Relaxed structures from a DFT study of interstitial H near the interface of amorphous Al2O3 on monolayer WSe2

They can include metastable forms and reference structures, such as a clean host or a free molecule. Learned potentials proposed many of the starting structures, and made any amorphous part.

A periodic cell (Al64H9O100Se32W16, net moment 1 μB), relaxed in r2SCAN+rVV10:
221
Lattice="13.1978 0 0 0 11.4296 0 0 0 19.3007" pbc="T T T"
Se 7.305 1 1.546
Se 3.989 6.676 1.528
Se 7.304 6.684 1.541
Se 2.33 9.557 1.535
Se 5.643 9.555 1.512
Se 8.953 9.563 1.545
Se 0.706 0.975 1.597
Se 3.979 0.989 1.552
Se 10.6 0.996 1.589
Se 2.327 3.842 1.564
Se 5.643 3.838 1.559
Se 8.938 3.856 1.595
Se 12.227 3.875 1.628
Se 0.676 6.7 1.576
Se 10.591 6.72 1.6
Se 12.235 9.571 1.566
W 2.358 0.023 3.225
W 5.645 0.03 3.196
W 8.934 0.033 3.224
W 3.984 2.901 3.232
W 7.286 2.89 3.237
W 2.349 5.744 3.221
W 5.644 5.749 3.213
W 0.692 8.614 3.223
W 3.993 8.591 3.177
W 7.284 8.6 3.188
W 10.59 8.62 3.243
W 12.247 0.032 3.25
W 0.701 2.895 3.258
W 10.58 2.897 3.264
W 8.937 5.758 3.25
W 12.232 5.767 3.272
Se 5.626 9.55 4.845
Se 0.714 0.979 4.901
Se 4.008 0.981 4.885
Se 7.277 0.975 4.889
Se 10.577 0.975 4.91
Se 8.921 3.846 4.922
Se 12.241 3.848 4.934
Se 2.35 3.852 4.916
Se 5.634 3.851 4.898
Se 0.71 6.71 4.891
Se 3.999 6.703 4.869
Se 7.274 6.72 4.887
Se 10.578 6.726 4.927
Se 2.372 9.534 4.866
Se 8.905 9.549 4.868
Se 12.248 9.562 4.909
H 1.426 7.566 7.046
H 1.72 11.171 7.147
H 9.55 6.233 7.449
O 12.347 0.562 7.679
H 7.447 8.463 7.739
O 6.968 9.31 7.784
O 9.712 10.249 7.765
O 1.488 10.523 7.824
O 1.407 2.197 7.916
O 9.458 5.412 7.94
O 1.337 7.604 8.011
Al 10.631 0.384 8.063
O 6.863 6.09 8.128
O 4.22 7.472 8.124
O 9.096 1.109 8.221
O 6.612 0.414 8.306
O 11.652 3.202 8.344
O 7.062 3.358 8.317
O 12.04 5.973 8.339
O 12.136 8.939 8.344
O 4.28 1.897 8.407
Al 8.03 10.848 8.364
Al 12.973 2.144 8.454
O 4.385 4.697 8.536
Al 5.323 8.9 8.498
O 4.224 10.267 8.614
Al 13.006 10.533 8.589
Al 5.368 3.26 8.706
Al 12.872 7.361 8.732
Al 10.919 4.712 8.832
Al 7.939 4.93 8.81
Al 5.362 6.267 8.892
Al 5.053 0.378 8.992
Al 2.607 1.976 9.089
Al 8.251 2.304 9.109
Al 2.735 7.297 9.064
Al 10.568 9.412 9.053
Al 2.448 10.247 9.375
O 9.308 3.672 9.533
O 11.354 10.997 9.647
O 5.945 7.978 9.829
O 2.306 5.812 9.879
O 9.751 8.168 9.879
O 2.695 0.443 10.034
O 0.721 10.041 10.029
O 8.345 10.439 10.103
O 13.15 1.692 10.226
Al 3.597 4.572 10.205
O 2.89 8.642 10.23
O 2.464 3.148 10.44
O 5.272 3.341 10.535
O 0.113 7.382 10.481
O 7.723 1.7 10.646
O 5.089 0.584 10.737
O 7.585 4.982 10.661
O 10.632 5.464 10.653
O 4.914 5.881 10.652
Al 11.943 0.677 11.146
Al 0.998 5.931 11.134
Al 8.501 8.915 11.119
Al 9.218 4.393 11.241
O 0.046 4.407 11.263
Al 10.674 7.21 11.285
Al 8.543 0.234 11.448
Al 13.171 9.161 11.385
Al 0.891 2.748 11.511
Al 5.734 7.608 11.504
Al 6.136 1.766 11.555
Al 6.012 4.703 11.595
Al 3.51 0.56 11.681
O 10.225 0.88 11.652
O 11.444 8.809 11.705
O 9.059 7.409 11.979
Al 2.988 8.638 12.023
O 6.876 8.882 12.033
O 10.427 3.425 12.156
Al 11.712 4.675 12.176
O 12.62 10.784 12.244
O 3.6 10.318 12.434
O 1.995 6.154 12.509
O 9.058 10.042 12.484
O 7.048 0.386 12.562
O 1.861 0.945 12.569
O 12.541 1.797 12.644
O 4.367 7.739 12.641
O 1.3 8.82 12.557
O 6.59 3.242 12.652
O 6.43 6.306 12.652
O 11.652 6.427 12.659
O 4.294 1.832 12.82
O 4.502 4.719 13.023
O 1.779 3.404 13.074
O 8.735 5.057 13.131
Al 10.814 9.952 13.07
Al 10.579 1.874 13.221
Al 8.091 6.697 13.172
Al 0.301 0.453 13.482
Al 7.343 9.607 13.615
Al 2.626 5.053 13.725
O 8.723 2.155 13.782
O 12.208 4.242 13.832
Al 4.989 6.422 13.815
Al 2.725 1.901 13.926
Al 5.183 3.166 13.92
Al 7.94 3.722 13.904
O 10.794 0.033 14.048
Al 7.502 0.954 14.148
Al 3.931 10.355 14.172
Al 11.801 7.021 14.292
Al 1.169 8.923 14.297
Al 0.473 3.51 14.38
O 7.883 7.988 14.361
O 10.966 8.642 14.376
O 5.571 9.918 14.628
O 0.476 10.499 14.714
O 3.561 6.143 14.843
O 7.922 10.824 14.798
O 3.319 0.424 14.932
O 0.919 1.82 14.864
O 6.138 1.769 14.933
O 6.543 4.275 14.867
O 2.869 9.053 14.853
O 10.977 2.276 14.982
O 3.65 3.172 14.958
O 1.4 4.864 15.05
O 0.205 7.595 14.954
Al 11.204 4.018 15.326
O 11.094 5.904 15.482
O 5.834 6.925 15.469
Al 10.626 0.604 15.732
O 9.4 4.136 15.921
Al 7.558 7.596 16.102
Al 10.558 8.902 16.12
O 12.792 3.573 16.255
O 8.952 1.161 16.415
Al 4.389 6.389 16.357
Al 5.765 10.103 16.408
O 12.221 0.473 16.547
O 9.406 7.663 16.535
O 9.92 10.433 16.542
Al 0.184 10.531 16.544
Al 6.619 4.66 16.572
Al 8.231 10.868 16.552
Al 3.207 0.473 16.736
Al 6.081 1.728 16.706
Al 0.25 1.806 16.654
Al 3.62 3.452 16.721
Al 0.883 4.777 16.724
Al 9.651 5.892 16.677
Al 3.019 8.908 16.67
Al 0.177 7.763 16.779
O 7.182 9.178 16.836
O 7.765 5.938 16.894
O 12.143 9.027 16.892
Al 8.962 2.782 17.019
O 4.85 4.76 17.006
O 1.334 9.127 17.015
O 4.073 10.318 16.965
O 6.589 0.112 17.09
O 1.473 0.457 17.077
O 4.342 1.854 17.168
O 7.154 3.066 17.267
O 2.034 3.61 17.373
O 3.708 7.541 17.38
O 0.352 6.225 17.485
O 10.231 2.832 18.223
O 10.491 5.435 18.159
H 11.404 5.749 18.205
H 11.762 2.338 18.342
O 12.764 2.138 18.397
H 10.418 3.795 18.387
H 13.161 2.866 18.895
H 3.297 0.357 19.041

A periodic cell (Al64H9O100Se32W16, charge +1), relaxed in r2SCAN+rVV10:
221
Lattice="13.1978 0 0 0 11.4296 0 0 0 19.3007" pbc="T T T"
Se 3.995 6.568 1.544
Se 5.65 9.451 1.543
Se 0.705 0.865 1.619
Se 3.991 0.879 1.568
Se 7.307 0.887 1.583
Se 10.604 0.891 1.614
Se 2.334 3.725 1.582
Se 5.648 3.725 1.579
Se 8.946 3.748 1.621
Se 0.679 6.588 1.6
Se 7.313 6.576 1.566
Se 10.599 6.612 1.631
Se 2.335 9.448 1.555
Se 8.961 9.453 1.572
Se 12.239 9.461 1.591
Se 12.225 3.773 1.663
W 3.991 2.78 3.246
W 2.358 5.631 3.237
W 5.648 5.639 3.231
W 0.699 8.506 3.245
W 3.997 8.48 3.198
W 7.292 8.491 3.215
W 2.364 11.342 3.244
W 5.644 11.354 3.229
W 0.705 2.787 3.279
W 7.294 2.786 3.263
W 10.583 2.789 3.294
W 8.943 5.649 3.277
W 12.237 5.661 3.303
W 10.596 8.512 3.271
W 8.941 11.349 3.253
W 12.251 11.351 3.275
Se 0.721 0.871 4.917
Se 4.007 0.872 4.911
Se 7.282 0.869 4.914
Se 10.582 0.865 4.936
Se 2.36 3.74 4.931
Se 5.636 3.741 4.915
Se 0.725 6.599 4.909
Se 4.004 6.591 4.887
Se 7.277 6.607 4.91
Se 2.379 9.425 4.887
Se 5.628 9.436 4.869
Se 8.912 9.438 4.899
Se 12.257 9.452 4.936
Se 8.926 3.74 4.952
Se 12.248 3.738 4.961
Se 10.583 6.619 4.954
H 1.29 7.417 7.005
H 1.605 11.175 7.059
H 9.56 6.266 7.445
O 12.342 0.586 7.69
H 7.454 8.481 7.793
O 6.973 9.327 7.835
O 9.709 10.248 7.789
O 1.427 10.547 7.773
O 1.388 2.253 7.906
Al 10.626 0.388 8.034
O 9.453 5.461 7.959
O 1.274 7.61 7.961
O 4.205 7.471 8.102
O 9.106 1.135 8.185
O 6.826 6.13 8.187
O 6.623 0.441 8.325
O 7.119 3.396 8.279
O 4.286 1.925 8.365
O 11.641 3.232 8.354
O 12.035 5.988 8.402
O 12.112 8.943 8.44
Al 8.038 10.876 8.386
Al 12.961 2.177 8.46
O 4.399 4.686 8.549
Al 5.299 8.911 8.458
O 4.223 10.305 8.545
Al 12.971 10.552 8.602
Al 5.418 3.26 8.663
Al 7.937 4.978 8.815
Al 12.868 7.368 8.8
Al 10.904 4.735 8.856
Al 5.319 6.285 8.947
Al 5.05 0.406 8.968
Al 2.613 2.016 9.043
Al 2.687 7.335 8.981
Al 8.313 2.355 9.083
Al 10.536 9.44 9.116
Al 2.429 10.326 9.263
O 9.341 3.723 9.563
O 11.338 11.037 9.663
O 2.294 5.845 9.822
O 5.863 7.988 9.835
O 2.711 0.486 9.984
O 9.735 8.188 9.964
O 0.717 10.12 10.037
O 2.829 8.737 10.082
O 8.416 10.476 10.129
O 13.146 1.74 10.238
Al 3.539 4.565 10.162
O 2.479 3.138 10.451
O 5.418 3.258 10.475
O 0.211 7.403 10.536
O 7.815 1.713 10.615
O 5.104 0.611 10.72
O 7.592 5.013 10.659
O 10.631 5.518 10.712
O 4.785 5.8 10.712
Al 11.951 0.712 11.14
Al 1.123 5.948 11.187
Al 8.581 8.991 11.199
Al 9.225 4.446 11.276
O 0.118 4.472 11.348
Al 10.626 7.236 11.375
Al 13.164 9.186 11.364
Al 8.607 0.282 11.464
Al 6.23 1.773 11.469
Al 6.043 4.637 11.544
Al 5.819 7.863 11.528
Al 3.515 0.677 11.636
Al 0.883 2.738 11.564
O 10.263 0.95 11.686
O 11.453 8.828 11.728
Al 2.935 8.93 11.828
O 9.015 7.471 12.107
O 6.94 9.045 12.061
O 10.442 3.507 12.226
Al 11.748 4.738 12.214
O 4.265 7.962 12.333
O 12.615 10.812 12.254
O 3.585 10.463 12.402
O 7.091 0.437 12.548
O 1.823 0.992 12.54
O 2.387 5.958 12.461
O 1.317 8.821 12.525
O 9.13 10.119 12.54
O 6.258 6.402 12.554
O 12.558 1.852 12.659
O 6.645 3.203 12.652
O 11.673 6.482 12.704
O 4.473 4.455 12.79
Al 4.275 6.26 12.79
O 4.268 1.81 12.87
O 1.767 3.389 13.137
O 8.645 5.117 13.113
Al 10.88 10.015 13.104
Al 10.619 1.938 13.246
Al 7.914 6.722 13.201
Al 0.267 0.489 13.504
Al 7.342 9.656 13.693
O 8.764 2.194 13.811
Al 2.706 1.874 13.933
Al 5.218 3.131 13.876
Al 7.966 3.753 13.924
O 12.264 4.313 13.872
Al 2.757 4.783 13.877
O 10.899 0.099 14.085
Al 7.528 1.006 14.134
Al 3.966 10.383 14.127
Al 11.812 7.084 14.329
Al 1.189 8.964 14.273
O 10.981 8.7 14.413
Al 0.489 3.548 14.47
O 3.907 6.11 14.536
O 7.717 7.978 14.464
O 5.599 9.888 14.553
O 0.502 10.536 14.715
O 2.887 9.095 14.814
O 7.913 10.899 14.837
O 3.361 0.422 14.926
O 0.97 1.841 14.909
O 3.644 3.255 14.93
O 6.538 4.288 14.854
O 6.159 1.756 14.985
O 11.023 2.341 15.005
O 0.239 7.64 14.962
O 1.495 4.918 15.115
Al 11.236 4.077 15.351
O 11.088 5.957 15.489
Al 10.699 0.681 15.766
O 9.405 4.179 15.905
Al 4.377 6.467 16.172
Al 10.599 8.973 16.16
O 12.849 3.627 16.264
O 5.698 7.654 16.303
Al 7.64 7.727 16.281
Al 5.68 9.44 16.288
O 8.979 1.229 16.41
O 9.981 10.521 16.546
O 12.307 0.555 16.584
Al 6.633 4.683 16.555
O 9.445 7.735 16.605
Al 2.946 8.845 16.627
Al 0.216 10.584 16.561
Al 8.284 10.948 16.572
Al 3.295 0.408 16.695
Al 6.106 1.819 16.741
Al 0.384 1.864 16.726
Al 3.633 3.485 16.729
Al 9.658 5.935 16.654
Al 0.92 4.845 16.786
O 7.756 5.996 16.794
Al 0.218 7.804 16.811
O 4.857 4.836 16.901
O 12.176 9.072 16.91
O 7.335 9.411 16.907
Al 9.003 2.84 17.03
O 3.12 7.217 17.048
O 1.328 9.217 17.049
O 4.141 10.181 16.953
O 1.589 0.479 17.121
O 4.357 1.857 17.158
O 7.182 3.143 17.29
O 6.739 0.321 17.423
O 2.034 3.585 17.374
O 0.248 6.249 17.509
O 10.461 5.463 18.145
O 10.291 2.864 18.207
H 11.365 5.805 18.211
H 6.544 0.06 18.334
O 12.855 2.191 18.433
H 11.856 2.373 18.368
H 10.463 3.827 18.391
H 0.035 2.899 18.974

A periodic cell (Al64H9O100Se32W16, net moment 1 μB), relaxed in r2SCAN+rVV10:
221
Lattice="13.1978 0 0 0 11.4296 0 0 0 19.3007" pbc="T T T"
Se 0.802 6.543 1.54
Se 4.085 6.506 1.543
Se 7.404 6.519 1.538
Se 5.737 9.398 1.534
Se 0.785 0.812 1.617
Se 4.084 0.831 1.554
Se 7.396 0.828 1.584
Se 10.693 0.812 1.597
Se 2.413 3.67 1.579
Se 5.733 3.664 1.573
Se 9.02 3.675 1.624
Se 2.413 9.395 1.553
Se 9.046 9.398 1.572
Se 12.328 9.404 1.595
Se 12.29 3.728 1.684
Se 10.693 6.54 1.673
W 4.072 2.724 3.24
W 2.425 5.585 3.231
W 5.759 5.587 3.222
W 0.786 8.41 3.24
W 4.082 8.426 3.185
W 7.375 8.417 3.204
W 2.461 11.303 3.235
W 5.725 11.299 3.221
W 0.79 2.729 3.274
W 7.37 2.721 3.265
W 10.63 2.681 3.295
W 8.985 5.573 3.276
W 12.419 5.663 3.298
W 10.68 8.46 3.269
W 9.041 11.298 3.256
W 12.331 11.296 3.278
Se 0.81 0.818 4.912
Se 4.098 0.823 4.91
Se 7.362 0.802 4.915
Se 2.44 3.686 4.922
Se 5.713 3.687 4.912
Se 12.319 3.696 4.931
Se 4.097 6.534 4.869
Se 10.671 6.543 4.932
Se 7.362 6.556 4.92
Se 2.462 9.372 4.871
Se 5.709 9.376 4.85
Se 8.993 9.371 4.892
Se 12.348 9.388 4.929
Se 10.665 0.792 4.963
Se 8.999 3.675 4.952
Se 0.854 6.557 4.962
H 1.371 7.438 7.024
H 1.721 11.06 7.022
H 9.537 6.236 7.379
H 7.453 8.629 7.628
O 12.366 0.618 7.676
O 9.694 10.321 7.748
O 6.952 9.45 7.77
O 1.482 10.541 7.801
O 1.383 2.314 7.916
O 9.443 5.454 7.929
Al 10.63 0.461 7.988
O 1.299 7.612 7.985
O 6.849 6.139 8.123
O 4.198 7.541 8.086
O 9.1 1.174 8.235
O 7.036 3.424 8.317
O 12.12 8.991 8.341
O 6.639 0.566 8.373
O 4.265 1.972 8.398
Al 12.957 2.204 8.447
O 11.607 3.224 8.351
O 12.03 6 8.353
Al 5.308 8.974 8.443
Al 8.033 10.949 8.361
O 4.353 4.776 8.526
O 4.233 10.355 8.593
Al 13 10.581 8.563
Al 5.343 3.34 8.68
Al 12.842 7.406 8.717
Al 10.894 4.747 8.816
Al 7.927 4.979 8.795
Al 5.342 6.34 8.853
Al 5.052 0.465 8.991
Al 2.71 7.352 9.018
Al 10.554 9.491 9.027
Al 2.591 2.054 9.061
Al 8.191 2.336 9.104
Al 2.443 10.32 9.332
O 9.269 3.714 9.526
O 11.344 11.06 9.63
O 5.921 8.052 9.777
O 2.309 5.894 9.908
O 9.758 8.246 9.875
O 2.682 0.516 10
O 0.713 10.116 10.014
O 8.328 10.51 10.106
O 13.131 1.764 10.233
Al 3.591 4.637 10.199
O 2.868 8.713 10.171
O 2.456 3.212 10.436
O 5.245 3.426 10.522
O 0.07 7.447 10.478
O 10.615 5.512 10.65
O 4.925 5.959 10.637
O 5.074 0.656 10.741
O 7.707 1.777 10.685
O 7.581 5.053 10.664
Al 11.917 0.729 11.123
Al 0.972 6.005 11.133
Al 8.49 8.97 11.091
Al 9.208 4.431 11.218
O 0.034 4.472 11.268
Al 10.663 7.265 11.271
Al 5.704 7.649 11.44
Al 13.138 9.237 11.358
Al 8.516 0.296 11.46
Al 0.884 2.814 11.484
Al 3.482 0.645 11.644
Al 6.121 1.813 11.588
Al 6.018 4.762 11.557
O 10.206 0.918 11.665
O 11.423 8.864 11.739
O 9.039 7.458 11.948
Al 2.955 8.733 11.949
O 6.857 8.9 11.994
O 10.413 3.479 12.151
Al 11.692 4.73 12.172
O 12.611 10.851 12.228
O 3.563 10.395 12.386
O 1.836 1.035 12.528
O 1.931 6.23 12.537
O 1.28 8.888 12.52
O 9.009 10.084 12.492
O 7.034 0.447 12.611
O 4.311 7.8 12.564
O 12.501 1.849 12.664
O 6.547 3.321 12.664
O 6.388 6.366 12.657
O 11.616 6.476 12.668
O 4.285 1.92 12.802
O 4.428 4.8 13.032
O 1.764 3.471 13.067
O 8.708 5.117 13.136
Al 8.068 6.75 13.136
Al 10.761 9.99 13.078
Al 10.562 1.932 13.21
Al 0.285 0.512 13.458
Al 7.291 9.646 13.568
O 8.702 2.23 13.738
Al 2.581 5.117 13.716
Al 4.902 6.508 13.72
O 12.183 4.289 13.838
Al 2.705 1.985 13.882
Al 5.155 3.237 13.919
Al 7.911 3.786 13.9
O 10.732 0.057 14.064
Al 3.919 10.414 14.114
Al 7.549 0.997 14.219
Al 11.758 7.07 14.298
O 7.92 8.03 14.349
Al 1.123 8.975 14.25
Al 0.453 3.557 14.373
O 10.912 8.687 14.4
O 5.498 9.752 14.494
O 0.446 10.548 14.702
O 3.323 0.499 14.824
O 0.921 1.87 14.85
O 3.539 6.24 14.85
O 7.798 10.808 14.814
O 6.492 4.34 14.878
O 0.166 7.663 14.947
O 2.804 9.156 14.856
O 6.151 1.783 14.998
O 10.938 2.31 14.991
O 3.649 3.217 14.972
O 1.395 4.899 15.053
Al 11.191 4.047 15.333
O 5.784 7.217 15.448
O 11.079 5.941 15.504
Al 10.575 0.644 15.733
O 9.365 4.166 15.896
Al 7.688 7.658 16.086
Al 10.539 8.981 16.14
O 8.786 1.192 16.241
Al 5.429 9.071 16.155
O 12.784 3.607 16.255
Al 4.406 6.464 16.319
O 12.208 0.522 16.53
Al 0.157 10.584 16.534
Al 8.098 10.818 16.543
Al 3.255 0.543 16.595
Al 0.277 1.845 16.648
Al 6.624 4.678 16.589
O 9.437 7.704 16.604
O 9.826 10.486 16.578
Al 3.62 3.497 16.729
Al 0.88 4.803 16.73
Al 9.634 5.896 16.671
Al 2.922 9.135 16.671
Al 6.097 1.765 16.757
O 7.725 6.005 16.794
Al 0.141 7.808 16.777
O 7.071 9.19 16.809
O 4.126 10.423 16.845
O 12.121 9.093 16.886
O 1.53 0.481 17.025
Al 8.938 2.779 16.959
O 4.837 4.869 17
O 4.12 7.972 17.125
O 1.282 9.173 17.088
O 4.352 1.891 17.176
O 7.148 3.124 17.289
O 2.03 3.623 17.358
O 6.743 0.265 17.481
O 0.539 6.312 17.455
O 10.237 2.672 18.114
O 10.308 5.286 18.146
H 6.182 11.175 18.073
H 11.82 2.225 18.346
O 12.824 2.103 18.394
H 10.401 3.613 18.379
H 10.58 5.877 18.857
H 13.159 2.799 18.981

A periodic cell (Al64H9O100Se32W16, net moment 1 μB), relaxed in r2SCAN+rVV10:
221
Lattice="13.1978 0 0 0 11.4296 0 0 0 19.3007" pbc="T T T"
Se 5.683 9.652 1.416
Se 4.009 1.047 1.515
Se 7.326 1.052 1.507
Se 2.364 3.897 1.532
Se 5.67 3.898 1.519
Se 4.014 6.74 1.495
Se 7.332 6.743 1.507
Se 2.361 9.603 1.528
Se 8.974 9.613 1.521
Se 12.268 9.646 1.506
Se 0.734 1.029 1.587
Se 10.632 1.05 1.573
Se 8.971 3.919 1.563
Se 12.254 3.932 1.606
Se 0.701 6.758 1.557
Se 10.624 6.791 1.582
W 4.099 8.674 3.14
W 7.252 8.675 3.146
W 2.389 0.087 3.2
W 5.667 0.075 3.162
W 8.956 0.092 3.19
W 12.273 0.072 3.232
W 4.021 2.95 3.194
W 0.738 2.959 3.235
W 7.318 2.958 3.201
W 10.601 2.954 3.241
W 2.375 5.796 3.19
W 5.667 5.808 3.175
W 8.963 5.817 3.217
W 12.258 5.823 3.249
W 0.669 8.678 3.198
W 10.662 8.702 3.217
Se 4.03 6.771 4.829
Se 7.298 6.784 4.845
Se 2.41 9.574 4.808
Se 8.92 9.596 4.817
Se 0.744 1.037 4.878
Se 4.039 1.038 4.856
Se 7.301 1.035 4.85
Se 10.598 1.028 4.887
Se 2.393 3.909 4.886
Se 5.665 3.913 4.861
Se 8.944 3.91 4.892
Se 12.268 3.903 4.909
Se 0.742 6.766 4.856
Se 10.601 6.792 4.895
Se 5.662 9.633 4.856
Se 12.279 9.63 4.923
H 1.366 7.387 7.01
H 1.812 10.685 6.964
H 9.547 6.162 7.393
O 12.376 0.538 7.689
H 7.462 8.504 7.669
O 6.972 9.334 7.799
O 9.722 10.247 7.766
O 1.511 10.422 7.841
O 1.397 2.266 7.939
O 9.451 5.379 7.941
Al 10.648 0.388 8.045
O 1.308 7.511 7.977
O 6.857 6.072 8.145
O 4.215 7.457 8.118
O 9.108 1.096 8.247
O 7.054 3.347 8.327
O 6.642 0.449 8.37
O 4.284 1.885 8.416
O 11.61 3.137 8.363
O 12.033 5.92 8.376
O 12.136 8.914 8.359
Al 8.048 10.854 8.364
Al 12.972 2.129 8.458
Al 5.327 8.883 8.481
O 4.377 4.687 8.552
O 4.242 10.256 8.636
Al 13.023 10.501 8.568
Al 5.363 3.252 8.704
Al 12.854 7.324 8.722
Al 10.897 4.663 8.829
Al 7.934 4.911 8.811
Al 5.355 6.258 8.894
Al 5.062 0.371 9.005
Al 2.714 7.267 9.025
Al 2.607 1.971 9.074
Al 8.22 2.272 9.114
Al 10.57 9.41 9.052
Al 2.459 10.227 9.381
O 9.286 3.648 9.546
O 11.353 10.992 9.653
O 5.93 7.962 9.822
O 2.302 5.799 9.89
O 9.754 8.159 9.88
O 2.692 0.436 10.019
O 0.718 10.066 10.044
O 8.36 10.433 10.116
O 13.145 1.694 10.248
Al 3.592 4.564 10.209
O 2.858 8.605 10.21
O 2.479 3.129 10.455
O 5.286 3.327 10.547
O 0.097 7.38 10.477
O 7.72 1.703 10.686
O 7.584 4.977 10.68
O 10.618 5.439 10.673
O 4.913 5.868 10.667
O 5.084 0.577 10.755
Al 11.935 0.662 11.14
Al 0.983 5.932 11.129
Al 8.509 8.899 11.107
Al 9.206 4.367 11.244
O 0.046 4.401 11.274
Al 10.676 7.197 11.28
Al 8.537 0.231 11.449
Al 13.156 9.16 11.373
Al 0.904 2.747 11.497
Al 5.723 7.594 11.494
Al 6.117 1.774 11.561
Al 6.021 4.693 11.599
Al 3.492 0.559 11.663
O 10.219 0.857 11.674
O 11.43 8.806 11.707
O 9.066 7.405 11.987
Al 2.95 8.589 11.998
O 6.879 8.861 12.014
O 10.403 3.412 12.184
Al 11.697 4.663 12.17
O 12.6 10.776 12.266
O 3.557 10.298 12.392
O 1.985 6.191 12.506
O 9.039 10.027 12.52
O 7.046 0.342 12.586
O 1.844 0.962 12.553
O 4.357 7.743 12.638
O 1.274 8.818 12.56
O 12.515 1.785 12.677
O 6.58 3.233 12.69
O 6.418 6.302 12.667
O 11.666 6.42 12.653
O 4.29 1.836 12.821
O 4.478 4.725 13.049
O 1.777 3.419 13.073
Al 10.824 9.951 13.072
Al 10.575 1.856 13.232
O 8.72 5.068 13.169
Al 8.081 6.706 13.172
Al 0.294 0.453 13.488
Al 7.38 9.629 13.56
Al 2.603 5.081 13.72
O 8.701 2.144 13.815
O 12.192 4.236 13.833
Al 4.971 6.432 13.81
Al 2.712 1.917 13.903
Al 5.164 3.176 13.922
Al 7.961 3.733 13.969
O 10.768 0.023 14.073
Al 3.897 10.332 14.116
Al 7.486 0.949 14.159
Al 11.808 7.003 14.287
Al 1.15 8.922 14.298
Al 0.461 3.505 14.376
O 7.873 8.011 14.36
O 10.979 8.629 14.374
O 5.53 9.891 14.59
O 0.475 10.503 14.727
O 3.542 6.168 14.849
O 3.312 0.411 14.873
O 0.941 1.826 14.871
O 6.513 4.22 14.91
O 2.85 9.063 14.862
O 7.83 10.817 14.862
O 6.116 1.684 14.997
O 10.939 2.27 15.004
O 3.653 3.142 14.977
O 0.205 7.587 14.967
O 1.396 4.859 15.053
Al 11.185 4.012 15.324
O 11.067 5.896 15.475
O 5.833 6.925 15.471
Al 10.658 0.609 15.753
O 9.339 4.123 15.879
Al 7.561 7.602 16.093
Al 10.592 8.874 16.115
O 12.764 3.575 16.239
Al 5.726 10.013 16.329
Al 4.378 6.404 16.357
O 8.906 1.116 16.463
O 9.396 7.673 16.53
O 9.973 10.418 16.526
Al 3.203 0.485 16.643
O 12.259 0.502 16.556
Al 6.59 4.678 16.598
Al 0.196 10.543 16.563
Al 8.301 10.806 16.553
Al 0.317 1.845 16.696
Al 6.04 1.803 16.733
Al 3.575 3.444 16.727
Al 0.849 4.76 16.719
Al 9.628 5.891 16.663
Al 3.015 8.939 16.68
Al 0.196 7.762 16.796
O 7.185 9.215 16.847
O 7.75 5.95 16.882
O 12.158 9.018 16.903
Al 8.95 2.769 17.009
O 4.804 4.76 17.011
O 1.339 9.136 17.034
O 4.089 10.36 16.96
O 1.514 0.452 17.095
O 4.313 1.84 17.191
O 6.537 0.122 17.281
O 7.138 3.079 17.298
O 1.951 3.496 17.316
O 3.789 7.613 17.368
O 0.399 6.222 17.485
O 10.435 5.399 18.136
O 10.244 2.811 18.168
H 6.438 11.383 18.249
H 11.775 2.323 18.336
H 11.302 5.783 18.311
O 12.777 2.151 18.401
H 10.419 3.77 18.367
H 13.139 2.841 18.977
